DFT results

Ni2As (nickel arsenide) (Fm-3m, No. 225) by DFT-r2SCAN -> density 8.022 g/cm³, mean distance to the nearest neighbour 2.347 Å, lattice constant a 5.420 Å, mean distance from the Ni site to its 4 nearest neighbours 2.347 Å
CsSrTlCl6 (cesium strontium thallium chloride) (P312, No. 149) by DFT-r2SCAN -> density 3.084 g/cm³, mean distance to the nearest neighbour 2.748 Å, lattice constant a 7.237 Å, lattice constant c 7.569 Å, mean distance from the Sr site to its 6 nearest neighbours 2.897 Å